Calculated properties

Within hybrid DFT (HSE06), C3H14N2O11S2U in P2/c is found to have a calculated bandgap of 4.40 eV.
Cs$_2$AgRuCl$_6$ in Fm$\bar{3}$m was studied in hybrid DFT (HSE06), where its calculated bandgap equals 2.10 eV.
Within DFT (r2SCAN), Mg$_3$Ga$_3$Al in C2/m is found to have a calculated bandgap of 0.00 eV.
FrI2F in P4/mmm, tetragonal was studied in r2SCAN+rVV10, where its calculated bandgap equals 1.44 eV.
K$_3$LaNd$_2$O$_6$ in C2/m was studied in hybrid DFT (HSE06) (remark: 4f levels left out), where its calculated bandgap equals 5.15 eV.
Within hybrid DFT (HSE06), Rb3Cu2HgCl9 in P-3m1 is found to have a calculated bandgap of 0.37 eV.
Within DFT (r2SCAN), Rb$_3$LiCe$_2$O$_6$ in C2/m is found to have a calculated bandgap of 2.64 eV.
Within DFT (r2SCAN), V$_2$Co$_3$B$_2$ in Cmmm is found to have a calculated bandgap of 0.00 eV.
Within hybrid DFT (HSE06), MgCd3Te4 in Amm2 is found to have a calculated bandgap of 1.92 eV.
Within hybrid DFT (HSE06), Fr2Mg2Te3 in C2/m is found to have a calculated bandgap of 2.27 eV.
TlOF in Pnma was studied in hybrid DFT (HSE06), where its calculated bandgap equals 1.64 eV.
Ca$_2$Ni$_2$Ge$_2$N in C2/m was studied in DFT (r2SCAN), where its calculated bandgap equals 0.00 eV.
Within hybrid DFT (HSE06), C$_{13}$H$_{11}$ClN$_2$O$_2$ in P$\bar{1}$ is found to have a calculated bandgap of 4.20 eV.
Ca$_3$Rh$_4$Si$_4$ in I$\bar{4}$3m was studied in DFT (r2SCAN), where its calculated bandgap equals 0.00 eV.
Within r2SCAN+rVV10, Ca$_4$Rh$_2$CuZn in P$\bar{6}$m2 is found to have a calculated bandgap of 0.00 eV.
Within DFT (r2SCAN), Ba$_2$In$_3$GaAl$_4$ in P$\bar{4}$m2 is found to have a calculated bandgap of 0.00 eV.
Within hybrid DFT (HSE06), SrNiSn in P4/nmm is found to have a calculated bandgap of 0.00 eV.
Within hybrid DFT (HSE06), RaMg$_2$OsH$_8$ in P4$_2$/mmc is found to have a calculated bandgap of 3.31 eV.
SrHgF$_4$ in P4/mmm was studied in hybrid DFT (HSE06), where its calculated bandgap equals 4.30 eV.
Within r2SCAN+rVV10, K$_4$Y$_3$ScS$_8$ in R$\bar{3}$m is found to have a calculated bandgap of 2.43 eV.
Ce2US6 in Immm, orthorhombic was studied in hybrid DFT (HSE06), where its calculated bandgap equals 1.30 eV.
SrLaCu$_2$O$_5$ in P4/mmm was studied in DFT (r2SCAN), where its calculated bandgap equals 0.00 eV.
Within hybrid DFT (HSE06), NaLiCdBr4 in Imma is found to have a calculated bandgap of 4.11 eV.
FrTiSe2 in C2/c was studied in hybrid DFT (HSE06), where its calculated bandgap equals 1.90 eV.